DFT results

1. BN in F4̄3m, no. 216, N primary knock-on atom (PKA), bonded to 4 B, 184-atom cell at 0 K, kicked along [-0.2 -1 -0.57], 29° from pointing at a bonded neighbour, on a line that passes 0.8 Å from the B atom 1.4 Å ahead, one trajectory after a recoil of 35.7 eV: PBEsol on r2SCAN geometries (remark: not checked against measurements) stored energy of the relaxed damage 13.94 eV